DFT results

[PBEsol] Cs2LaBiSe4 in P2/m: polycrystalline transverse sound velocity = 1.807 km s⁻¹, θ_D from elastic constants = 184.9 K
[PBEsol] Ga4Se2Te3S in P1: polycrystalline transverse sound velocity = 1.889 km s⁻¹, θ_D from elastic constants = 207.1 K
[PBEsol] Co2In3 in P-3m1: polycrystalline transverse sound velocity = 2.479 km s⁻¹, θ_D from elastic constants = 319.8 K
[PBEsol] CaNbO3 in Imma: polycrystalline transverse sound velocity = 3.879 km s⁻¹, θ_D from elastic constants = 562.1 K
[MACE-MPA-0 (machine-learned potential)] HgMg2ZnSeTe3 in Amm2, #38: polycrystalline transverse sound velocity = 1.714 km s⁻¹, θ_D from elastic constants = 179.8 K
[PBEsol] HfNb in Cmmm, #65: polycrystalline transverse sound velocity = 1.741 km s⁻¹, θ_D from elastic constants = 218.8 K
[PET-MAD-S 1.6 (machine-learned potential)] Ba4Ra2As3I3 in P-1, #2: polycrystalline transverse sound velocity = 1.450 km s⁻¹, θ_D from elastic constants = 137.1 K
[PBEsol] Cd2Si2P3As in C2, #5: polycrystalline transverse sound velocity = 2.973 km s⁻¹, θ_D from elastic constants = 354.9 K